BePbSn₂Te₄ (space group P2/m)
functional: PET-OMAD-S (machine-learned potential)
remark: without LO-TO splitting
highest phonon wavenumber at q = 0 (without LO–TO splitting): 177 1/cm

Ga₃AlN₂As₂ (space group R3m)
functional: PBEsol
remark: without LO-TO splitting
highest phonon wavenumber at q = 0 (without LO–TO splitting): 662 1/cm

Ir₂Cu₅ (space group C2/m)
functional: PBEsol
remark: without LO-TO splitting
highest phonon wavenumber at q = 0 (without LO–TO splitting): 245 1/cm

BeCu₂BrCl₃ (space group Cm)
functional: PET-OMat-S (machine-learned potential)
remark: without LO-TO splitting
highest phonon wavenumber at q = 0 (without LO–TO splitting): 522 1/cm

trigonal selenium, -2% biaxial strain in the (10-10) plane
functional: rev-vdW-DF2
remark: without LO-TO splitting
highest phonon wavenumber at q = 0 (without LO–TO splitting): 203 1/cm
lab value: unstrained Se (trigonal, P3121): highest zone-centre phonon 237 cm⁻¹ (A1 Raman)

CaRuO4 (space group I41/a), +1% biaxial strain in the (001) plane
functional: MACE-MPA-0 (machine-learned potential)
remark: without LO-TO splitting
highest phonon wavenumber at q = 0 (without LO–TO splitting): 760 1/cm

ordered Sn₀.₅Ge₀.₅O₂ (space group Pmmm), +4.5% uniaxial strain along [100], other dimensions held
functional: MACE-MPA-0 (machine-learned potential)
remark: without LO-TO splitting
highest phonon wavenumber at q = 0 (without LO–TO splitting): 755 1/cm

Ni₃Sn (space group I4/mmm), -2% biaxial strain in the (110) plane
functional: PET-MAD-S 1.6 (machine-learned potential)
remark: without LO-TO splitting
highest phonon wavenumber at q = 0 (without LO–TO splitting): 271 1/cm

Bi₃GaO (space group Pm3̄m)
functional: vdW-DF3-opt1
remark: without LO-TO splitting
highest phonon wavenumber at q = 0 (without LO–TO splitting): 144 1/cm

AlTaO4 (space group F-43m), on the lattice of GaTaO4
functional: r2SCAN
remark: without LO-TO splitting
highest phonon wavenumber at q = 0 (without LO–TO splitting): 988 1/cm

SrCaCdAsSb (space group Cmc2₁), +2% uniaxial strain along [100], other dimensions held
functional: PBEsol
remark: without LO-TO splitting
highest phonon wavenumber at q = 0 (without LO–TO splitting): 213 1/cm

AlNiCu (space group P4mm)
functional: PBEsol
remark: without LO-TO splitting
highest phonon wavenumber at q = 0 (without LO–TO splitting): 334 1/cm

Cu2Ni3Sn2 (space group R-3m)
functional: MACE-MPA-0 (machine-learned potential)
remark: without LO-TO splitting
highest phonon wavenumber at q = 0 (without LO–TO splitting): 243 1/cm

FrOsF₆ (space group R3̄m)
functional: HSE06
remark: without LO-TO splitting
highest phonon wavenumber at q = 0 (without LO–TO splitting): 693 1/cm

Hg₃Se₂Te (space group Pmm2)
functional: PBEsol
remark: without LO-TO splitting
highest phonon wavenumber at q = 0 (without LO–TO splitting): 169 1/cm

CaMg₅Bi₄ (space group P3̄m1)
functional: r2SCAN
remark: without LO-TO splitting
highest phonon wavenumber at q = 0 (without LO–TO splitting): 240 1/cm